Computed values

Within r²SCAN, Y4MgGeSi2 in I4/mcm is found to have a ρ of 4.53 g/cm³, a formation energy with respect to competing phases of 23 meV/atom, an energy of cohesion of 4.71 eV/atom and a N(EF) of 0.64 per eV per atom.
MnGa3O6 in P-1 was studied in r²SCAN, where its maximum on-site magnetic moment equals 3.18 μ_B, its spontaneous magnetization equals 0.00 T and its FM stabilisation energy against the most favourable competing order equals -29 meV per magnetic atom.
Within r2SCAN+rVV10, the Cs2MgTe2 (010) surface in Ibam is found to have a VBM depth below vacuum (semi-local functional) of 3.66 eV and a χ (semilocal DFT) of 0.88 eV.
Within r2SCAN+rVV10, Sr5Pt4Sb4Cl2 in R-3m is found to have a ρ of 7.26 g/cm³, a formation energy with respect to competing phases of 42 meV/atom, an energy of cohesion of 4.60 eV/atom and a N(EF) of 0.42 per eV per atom.
Within r2SCAN+rVV10, KYO2 in R-3m is found to have a ρ of 4.20 g/cm³, a formation energy with respect to competing phases of -154 meV/atom and an energy of cohesion of 5.81 eV/atom.
Ti5Ga3 in P6_3/mcm was studied in r²SCAN, where its net spin moment equals 0.22 μB per atom.
Within r2SCAN+rVV10, Ba2HfO4 in I4/mmm is found to have a G of 63 GPa and a Young modulus of 162 GPa.
Within r²SCAN, Ga2Ir3Se4 in P2_1/c is found to have a formation energy per atom of -0.44 eV/atom.
Ca2GaNbO6 in P2_1/c was studied in r²SCAN, where its net spin moment equals 0.00 μB per atom.
Within rev-vdW-DF2, Ta7PdTe in P4/nmm is found to have a net spin moment of 0.00 μB per atom.
Within r²SCAN, Tm2Rh3Ge5 in C2/c is found to have a compression modulus of 140 GPa.
alpha-GaGeTe was studied in r2SCAN+D4, where its barrier height for layer gliding equals 1.52 meV/Å^2.
Within HSEsol, PtSc6Cl10 in P-1 is found to have a cell volume per atom of 23.6 Å^3/atom.
Within r²SCAN, the (10-10) surface of Pt7AuO15F in P31 is found to have an E_surf of 1.42 J m-2.
HgAl2Te4 in I-42m was studied in r²SCAN, where its formation energy per atom equals -0.47 eV/atom.
Within r2SCAN+rVV10, Nb5V7O30 in Pm is found to have a net spin moment of 0.00 μB per atom.